First-principles data

- PdAgAuIn (P3m1, #156): PET-OMat-S (machine-learned potential) (remark: without LO-TO splitting) highest phonon wavenumber at q = 0 (without LO–TO splitting) 186 cm^-1